Computed values

Si-O bond cleavage in Si(OH)3-OH by H3PO4 in aqueous solution, 6 additional explicit water molecules, 1 M etchant, associative mechanism / PBE0-D3(BJ)/SMD//B3LYP-D4 (remark: this method missed its lab check) / Gibbs free energy of activation ΔG‡ at 25 °C for the greatest climb from the reactants or any previously reached minimum 64.0 kJ/mol / log10 of the per-bond transition state theory rate in s⁻¹ at 25 °C in 1 M etchant 1.6
amorphous InZnO_x (In/Zn = 1/2), O atom (bonded to 4 Zn; 3.94 Å from the defect) at interstitial H (charge +1; as a hydroxyl; nearest metals Zn at 2.4 Å, Zn at 2.4 Å, Zn at 2.5 Å, Zn at 2.6 Å and In at 2.8 Å) / r²SCAN (remark: not checked against measurements; a learned potential made the glass; without the cell's charged background, about 0.2 eV higher per unit of positive charge; with the core hole its sign may differ) / initial-state O 1s binding energy relative to the average for oxygen in the defect-free film -0.13 eV / initial-state O 1s core-level binding energy shift relative to the same atom in the defect-free structure 0.12 eV
lone Pt adatom on 3% biaxially compressed Ru(0001) / transition-state theory on RPBE with r2SCAN+rVV10's prefactor (remark: not checked against measurements) / k_hop per path along the easiest direction (T = 25 °C) 1.1e+09 s⁻¹ / k_hop per path along the easiest direction (T = 100 °C) 4.8e+09 s⁻¹ / k_hop per path along the easiest direction (T = 250 °C) 2.5e+10 s⁻¹ / k_hop per path along the easiest direction (T = 400 °C) 6.3e+10 s⁻¹
gallium nitride, complex of a substitutional Si impurity at the Ga site and a substitutional Ca impurity at the Ga site, charge 0, atom: N with 1 Si at 1.72 Å, 2 Ga at 1.95 to 1.96 Å and 1 Ca at 2.26 Å, 1.7 Å from the defect / r²SCAN / QTAIM atomic charge of N in the ground state -1.94 e / Bader charge difference Δq of N (defective minus pristine crystal) -0.33 e
bare silicon (100) surface with p(2×2) buckled dimers, reaction SiH2(NHtBu)2 → SiH2(NHtBu)* + NHtBu* (dissociative adsorption), computational cell spanning 1.18 nm^2 / r2SCAN+rVV10 (remark: crowded by its periodic images) / Δμ⊥ per cell (TS minus unreacted surface, positive toward vacuum) 0.43 e Å / net Hirshfeld charge on the reacting N centre at the saddle point -0.15 e
Cl_O defect in a-In-Ga-Zn-O with a cation ratio of In:Ga:Zn = 1:4:1 / HISS (remark: a learned potential made the glass; not checked against measurements; a lower hop is often missed; one hop doesn't show how mobile it is) / site-to-site σ of the lowest single-hop barrier, Cl moving in charge state +1 0.42 eV
antipolar Pbca-HfO2 with 6.25% of the host cations replaced by erbium and 1.56% of the oxygen sites left vacant to compensate, epitaxially strained to the (111) plane of the polar phase at 0% biaxial strain, in its own lowest-energy orientation, single Hf30Er2O63 SQS / LDA (remark: not checked against measurements) / shortest edge length of the pseudo-cubic unit cell 4.993 Å / bpc (apc ≤ bpc ≤ cpc) 5.022 Å / largest pseudocubic lattice parameter 5.179 Å
homogeneous gas reaction in which MoOCl4 and Ga(CH3)3 swap ligands to yield MoO(CH3)Cl3 and Ga(CH3)2Cl / PW6B95-D3(BJ)//ωB97X-D3(BJ) (remark: not checked against measurements) / 298 K activation enthalpy for the singlet channel measured from the separated-reactant asymptote -11.1 kJ/mol